r²SCAN on PBEsol geometries predicts that amorphous PdAl (melt-quenched) (remark: a learned potential made the glass) has a rough Pd-derived fraction of the atom-projected DOS at the Fermi level of 83 % and a rough Al-derived fraction of the atom-projected DOS at the Fermi level of 17 %. rev-vdW-DF2 gives the reaction Ru(CH2CHCHCH2)(PhEt)* → Ru(PhEt)* + CH2CHCHCH2* on Ru(0001) precovered with 7.5 H per nm² (1.59 nm² cell, PhEt: ethylbenzene) (remark: the barrier may be far too high, as the path may not begin at the reactant's lowest pose; DFT didn't follow the whole path) a dTS(Ru-C), breaking bond of 3.08 Å, a ν_imag of the transition state (magnitude, slab frozen) of 56 cm-1, a net Bader charge of the adsorbate at the transition state of -0.60 e and a zero-point energy contribution to the forward activation barrier of -0.07 eV.